Computed values

- diamond cubic Si, substitutional beryllium impurity, charge -1, spin 1/2, about Cs symmetry, nucleus: Si with 4 Si at 2.36 to 2.37 Å, 3.91 Å from the atom with the most spin: r²SCAN on HSE06 geometries (remark: probably depends on the cell's size; the isotropic part lacks core polarization) Fermi-contact hyperfine coupling a for silicon-29 -8.35 MHz, axial component b of the ²⁹Si hyperfine tensor (A∥ = a + 2b) -3.48 MHz
- 3C-SiC, substitutional vanadium impurity at the silicon site, 3C polytype, charge 0, spin 1/2, about D2d symmetry, nucleus: Si with 4 C at 1.89 Å, 4.36 Å from the atom with the most spin, mean of 4 alike: PBEsol on HSE06 geometries (remark: not a gapped ground state in this method; the isotropic part lacks core polarization) Fermi-contact hyperfine coupling a for silicon-29 -0.88 MHz, axial component b of the ²⁹Si hyperfine tensor (A∥ = a + 2b) -0.12 MHz